| crystal | symmetry | theory | remark | closest atom–atom distance [angstrom] |
|---|---|---|---|---|
| Ti8C3N2 | C2/m, No. 12 | r²SCAN | - | 2.070 |
| Mg3La4Co2 | P2/m, No. 10 | r²SCAN | - | 2.473 |
| In2Al2AsSb3 | P1, No. 1 | HSE06 | - | 2.558 |
| AgCuNiSn | P2_1/m, No. 11 | r²SCAN | - | 2.576 |
| Na3ErCl6 | P2_1/c, No. 14 | PBEsol | - | 2.586 |
| Mg3SeTe2 | Cc | HSE06 | - | 2.594 |
| MnBiS2Br | C2/m, No. 12 | HSE06 | not the ground state | 2.547 |
| Ti2IrSi2 | C2/m | r²SCAN | - | 2.308 |
| ZrTi3V2C6 | C2/m, No. 12 | r²SCAN | - | 2.073 |
| Ni2GaP | P2_1/c, No. 14 | r²SCAN | - | 2.211 |
| ScSbO4 | P2_1/c, No. 14 | HSE06 | - | 1.938 |
| TiNb2C2 | C2/c, No. 15 | r²SCAN | - | 2.106 |
| potassium trifluoromanganate (KMnF3) | P2_1/m, No. 11 | PBEsol | not the ground state | 2.100 |
| Sc2Mo2C3 | C2/m, No. 12 | r²SCAN | - | 2.041 |
| FeNi3P2 | C2/c, No. 15 | r²SCAN | - | 2.134 |
| AgTl3Te2 | P2_1/c, No. 14 | PBEsol | - | 2.799 |